According to ωB97M(2) with measured sublimation enthalpies, the reaction RuOF4(g) + SiH(CH3)3(g) → Ru(s) + SiF4(g) + CO(g) + 2 H2(g) + 2 CH3(g) (remark: the same calculation in ωB97M-V missed its lab check) has a ΔH_rxn(298 K) of -4.68 eV.

According to PBEsol ΔSCF on r2SCAN+rVV10 geometries, a Si atom (in Cl2Si; bonded to 2 Cl, and to O and Si of the surface) of reacted SiCl2 (turned into Cl2HOSi (with OH from the slab, on Si)) on OH-terminated α-cristobalite SiO₂(101) bearing 4.9 single Si–OH groups per square nanometer (coverage 0.61 × 10¹⁴ cm⁻²) (remark: its lab check passed, but had no case like this; other products may be lower) has a Si 2p3/2 core ionization energy (relative to the vacuum level of the surface with no adsorbate, calibrated using one experimental peak) of 108.01 eV and a Si 2p3/2 BE shift from the substrate signal of -0.40 eV.

According to ωB97X-D3(BJ), the TS of the oxidative addition Ir(CH₂CHCH₂)(CO)₃(g) + Si₂H₆(g) → Ir(CH₂CHCH₂)(SiH₃)₂(CO)₃(g) (S = 0 pathway) has an imag. freq. (abs. value) of 191 1/cm and a net Hirshfeld charge on the first reactant moiety of 0.08 e.

According to r2SCAN, a Zn atom (neighbours O at 1.93, 1.97 and 2.01 Å; nearest metal Zn at 2.78 Å; 1.67 Å from the defect) with the most spin in its sphere at an O vacancy (charge +1; the missing O was bonded to 1 In and 2 Zn; nearest metals Zn at 1.7 Å, Zn at 1.9 Å, In at 2.1 Å, Zn at 3.4 Å and Zn at 3.5 Å) in amorphous In-Zn oxide (In:Zn = 1:1) (remark: a learned potential made the glass; this form is never the stable one in HSE06) has a s-channel spin population in the atom's projector augmented-wave sphere of 0.051 electrons, a p-orbital spin population in the atom's PAW sphere of 0.055 electrons and a local d spin magnetization in the PAW sphere of 0.000 electrons.

According to r2SCAN, a Si₂Ge≡Ge• centre near the SiO₂/relaxed Si₀.₇₅Ge₀.₂₅(001) interface (within Si₀.₇₅Ge₀.₂₅, 1.4 Å from interface no. 1) (remark: one site in one model; one charge is only metastable; the same calculation in HSE06 failed its lab check on Si and SiC) has an E(+1/0) − E_V, with E_V of Si₀.₇₅Ge₀.₂₅ of -0.11 eV.

According to RPBE//rev-vdW-DF2, CH₃CC* on Al-terminated θ-CuAl₂(001) (remark: the same calculation in rev-vdW-DF2 missed its lab check; the surface itself rearranges) has a reaction energy of formation from gaseous CH₄ and gaseous H₂ of 4.37 eV.

According to HSE06-D3(BJ)//r2SCAN+rVV10, the reaction Zn(N2H4)* + 2 F* → Zn vacancy + ZnF2(N2H4)(g) at a top Zn atom (originally bonded to 4 F and 1 O) on fluorinated ZnO(10-10) in the wurtzite structure, 11.9×10¹⁴ F/cm² (1.34 nm² surface cell) (remark: not checked against measurements; the surface is metastable, as it has a lower form) has a desorption energy of the volatile etch product of 2.86 eV.

According to r2SCAN+rVV10, the reaction O-H* + RuO4 → O-RuO3(OH)* on 4H-SiC(0001), with one OH on each top Si atom (0.98 nm² cell) (remark: on the hexagonally stacked one of this polytype's two terraces) has a d_TS(H–O) of the bond formed in the reaction of 1.19 Å, a d_TS(Ru–O) of the bond formed in the reaction of 2.22 Å, an O–H separation at the saddle point for the bond that breaks of 1.20 Å, a lower bound on the magnitude of the imaginary vibrational frequency at the transition state of 689 1/cm and a zero-point vibrational energy (ZPVE) correction to the transition-state energy vs separated reactants of -0.13 eV.

According to LAK ΔSCF on r2SCAN geometries, an O atom (of a hydroxyl; neighbours Zn at 1.99 Å (which has 4 O), Zn at 2.04 Å (4 O), Zn at 2.10 Å (5 O); H at 0.966 Å; 0.97 Å from the defect) at interstitial H (charge +1; as a hydroxyl; nearest metals Zn at 2.3 Å, Zn at 2.4 Å, Zn at 2.4 Å, Zn at 2.5 Å and Zn at 2.9 Å) in amorphous indium zinc oxide with an atomic In:Zn ratio of 1:5 (remark: a learned potential made the glass; includes a lasting rearrangement of the glass; without the cell's charged background, about 0.2 eV higher per unit of positive charge) has an O 1s core-level shift (CLS) from the mean O binding energy in the pristine film of 1.85 eV.

At the r2SCAN+rVV10 level, wurtzite AlN with 8.33% La on the cation sublattice ((0001) epitaxial film, +2% biaxial strain, alloy modeled by one Al₄₄La₄N₄₈ SQS, polarization reversal of 48 formula units along the lowest path found without constraints) shows a V_TS per cation of 23.17 Å³, a transition-state c/a ratio of 1.569 and a computed band gap E_g (at the transition state) of 3.20 eV.

According to LAK on r2SCAN geometries, an O atom (bonded to 2 In and 1 Zn; 3.42 Å from the defect) at interstitial H (charge +1; as a hydroxyl; nearest metals Zn at 2.4 Å, Zn at 2.5 Å, In at 2.5 Å, Zn at 2.5 Å and Ga at 2.6 Å) in amorphous In-Ga-Zn oxide (In:Ga:Zn = 5:1:6) (remark: such values missed their lab check; a learned potential made the glass) has a C_Q(¹⁷O) of 3.91 MHz.

According to LAK on r2SCAN geometries, an In atom (neighbours O at 2.14, 2.14, 2.24, 2.27, 2.32 and 2.56 Å; nearest metal Ga at 3.10 Å; 1.98 Å from the defect) at an O vacancy (charge +2; the missing O was bonded to 1 In and 2 Ga; nearest metals In at 2.0 Å, Ga at 2.6 Å, Ga at 2.7 Å, Zn at 3.1 Å and Zn at 3.3 Å) in amorphous multicomponent oxide with In, Ga and Zn cations in a mole ratio of 2:1:1 (remark: such values missed their lab check, which had only other elements; a learned potential made the glass) has a quadrupole coupling constant C_Q of ¹¹⁵In of 238 MHz and an asymmetry parameter η of the electric field gradient tensor of 0.69.